Computed values

When a Ga atom (neighbours O at 1.86, 1.86 and 1.87 Å; H at 1.59 Å; nearest metal In at 3.06 Å; 1.59 Å from the defect) at an O vacancy holding one H (charge -1; as H on metal; the missing O was bonded to 1 In, 1 Ga and 1 Zn; nearest metals Ga at 1.6 Å, In at 2.2 Å, Zn at 2.9 Å, In at 3.3 Å and In at 3.5 Å) in amorphous oxide with a metal composition of In:Ga:Zn = 5:1:6 is calculated with HSE06 on r²SCAN geometries (remark: such values missed their lab check; a learned potential made the glass; it may ionize in a larger cell; metals trap two of the electrons, and in HSE06 such forms are almost never as stable as charge +1), the ⁷¹Ga NMR quadrupolar coupling parameter C_Q is -15.6 MHz and the quadrupolar asymmetry is 0.62. When single Cu adatom on a free-standing pristine 1H-WSe2 monolayer (at the energy maximum along the penetration reaction coordinate) is calculated with r²SCAN+rVV10, the distance from the sheet's mid-plane is 0.00 angstrom, the Bader charge of Cu is 0.09 e, the Hirshfeld spin population of Cu, N↑ − N↓ is 0.12 Bohr magnetons, the total magnetisation is 1 Bohr magnetons, the closest Cu–W distance is 2.28 angstrom and the closest Cu–Se distance is 2.50 angstrom. When the gas-phase reaction Al(CH3CH(CH2)CH3)2Br → Al(CH3CH(CH2)CH3)2 + Br is calculated with ωB97M-V//PBE0-D3(BJ) (remark: not checked against measurements), the molar reaction enthalpy at 298 K is 448.3 kJ mol⁻¹. We ran ωB97M-V/SMD//B3LYP-D4 on the aqueous cleavage of the Si-O bond of Si(OH)3-OSi(OH)3 (a cluster model of SiO2) by HF2⁻ (6 further explicit waters, etchant at 1 mol/L, associative path) (remark: this method missed its lab check) and found that its activation free energy at 25 °C (largest rise from the reactants or any earlier minimum) is 45.0 kJ mol⁻¹, its base-10 logarithm of the per-bond Eyring rate in s⁻¹ at 25 °C and an etchant concentration of 1 mol L⁻¹ is 4.9 and its log10 k_Eyring (second order, per bond, k in L mol⁻¹ s⁻¹, dilute limit, 25 °C) is 4.9.